First-principles data

With rSCAN, we obtain for BC8 C (+2.4% (110) biaxial strain, out-of-plane dimension fixed) a me* of 0.40 mₑ. In experiments on unstrained C (diamond, Fd-3m), the electron mass is 0.386 m_e (single crystal, conductivity, time-resolved cyclotron resonance).